DFT results

amorphous InGaZnO4 with a low mass density of 5.53 g cm⁻³, Ga atom (neighbours O at 1.84, 1.87 and 1.87 Å; nearest metal Zn at 2.56 Å; 2.09 Å from the defect) with the most spin in its sphere at an O vacancy (charge +1; the missing O was bonded to 2 Ga and 2 Zn; nearest metals Zn at 1.8 Å, Ga at 2.1 Å, Ga at 2.4 Å, Zn at 2.6 Å and Ga at 3.1 Å) / LAK on r2SCAN geometries (remark: a learned potential made the glass; this form is never the stable one in HSE06) / spin-up minus spin-down s-electron count in the atomic PAW sphere 0.076 electrons / p-orbital spin population in the atom's PAW sphere 0.102 electrons / d component of the site-projected spin magnetisation (PAW sphere) 0.012 electrons
SiI2 adsorbate on CoSi2(111), Si-terminated / detailed balance with unit sticking on optB88-vdW//rev-vdW-DF2 (remark: the same calculation in rev-vdW-DF2 missed its lab check on binding energies) / log10 k_des(200 °C) in s⁻¹ -7.0 / log10 k_des(300 °C) in s⁻¹ -2.8 / log10 k_des(400 °C) in s⁻¹ 0.1
an isolated pair of neutral O and K atoms, lowest electronic state found, relative to the separate atoms / scalar-relativistic ωB97M-V (remark: not checked against measurements) / potential energy of interaction with the atoms 0.1 Å apart 11206.2 eV / potential energy of interaction with the atoms 0.125 Å apart 7869.4 eV / potential energy of interaction with the atoms 0.15 Å apart 5807.4 eV / potential energy of interaction with the atoms 0.2 Å apart 3431.2 eV / potential energy of interaction with the atoms 0.25 Å apart 2160.1 eV / potential energy of interaction with the atoms 0.3 Å apart 1432.7 eV
Ru(0001), with a full layer of H in fcc hollows, C atom (in C5H9N2, which has no bond to the surface; bonded to H and 2 N) of reacted 1,3-dimethylimidazol-2-ylidene (turned into C5H9N2 (with H from the slab, with no bond to the surface)), coverage 0.99 per nm² / PBEsol ΔSCF on r2SCAN+rVV10 geometries (remark: not checked against measurements; other products may be lower; a charge-transfer final state, so the main line may lie higher) / core-level C 1s binding-energy shift (relative to C bonded to 2 N in gaseous IMe, after adding the adsorbate-free surface's work function) 1.78 eV
gaseous PtMe2(OH), name: hydroxodimethylplatinum / ωB97M-V//ωB97X-D3(BJ) (remark: not checked against measurements) / first adiabatic ionization energy 7.90 eV
Σ75 (7-51)[11-2] symmetric tilt grain boundary in CsCl-type IrAl / r2SCAN / shortest aluminum-aluminum distance 2.72 Å / minimum Al-Ir internuclear distance 2.36 Å / shortest iridium-iridium distance 2.50 Å
the aqueous conversion of [Co(H3SiO4)(H2O)5]²⁺ (octahedral, singlet, ligand bound by 1 O, protonated at O ×3) to [Co(H3SiO4)(H2O)5]²⁺ (octahedral, quintet, ligand bound by 1 O, protonated at O ×3), ligand, in any protonation state: silicate / ωB97M-V/SMD//B3LYP-D4 with 12 explicit outer waters and a learned potential's vibrations (remark: not checked against measurements; unsure by about 10 kJ/mol) / standard Gibbs energy difference (products − reactants) at 25 °C 25.0 kJ/mol
gas-phase dissociation AuMe(PF3)⁺ → AuMe⁺ + PF3 / ωB97M-V//ωB97X-D3(BJ) (remark: not checked against measurements) / energy of dissociation at 0 K 1.65 eV
reaction Ir(MeCp)(chd)(g) + 24 H2O(g) → Ir(s) + 12 CO2(g) + 63/2 H2(g), chd: 1,3-cyclohexadiene / CCSD(T) with measured sublimation enthalpies / enthalpy change of the reaction at 298 K 9.85 eV
bare cobalt(0001), MoCl5 adsorbed, slab cell with a surface area of 0.84 nm² / r2SCAN+rVV10 (remark: the adsorbed molecule has a nearly broken bond) / Δμz of the cell on adsorption, with z along the outward normal and positive meaning positive end outward -0.36 e Å / change in work function upon adsorption 0.79 eV / ΔZPE for adsorption 0.00 eV / harmonic-limit adsorption entropy at 250 °C, 1 bar -182 J/(mol K)
α-cristobalite SiO2(101) terminated by 4.9 non-geminal single silanol groups per nm², reaction O-Mo(NtBu)2(NMe2)* + H2O → O-Mo(NtBu)(NHtBu)(NMe2)(OH)* (addition across a double bond; following O-H* + Mo(NtBu)2(NMe2)2 → O-Mo(NtBu)2(NMe2)* + HNMe2; the grafted Mo is bonded to one O of the surface), lateral cell area of 1.63 nm² / RPBE//r2SCAN+rVV10 (remark: not checked against measurements) / adsorption energy of the reactant before it reacts (negative values mean binding) 0.13 eV / energy of reaction, from isolated reactants to product 1.11 eV / reaction energy at the most stable site found, from separated reactants to product 0.44 eV
MFM capacitor at 0 V (ferroelectric: tetragonal P4mm PbTiO3 (001), both electrodes: Al (001)), 17 cation planes thick, ending in TiO2, fcc Al strained to fit the film, abrupt single-domain model, planes counted from the interface that the polarization points away from / r2SCAN+rVV10 (remark: not checked against measurements) / local cation–anion polar displacement normal to the interface at cation plane 1 0.43 Å / local cation–anion polar displacement normal to the interface at cation plane 2 0.48 Å / local cation–anion polar displacement normal to the interface at cation plane 3 0.35 Å / local cation–anion polar displacement normal to the interface at cation plane 4 0.47 Å / local cation–anion polar displacement normal to the interface at cation plane 5 0.33 Å / local cation–anion polar displacement normal to the interface at cation plane 6 0.45 Å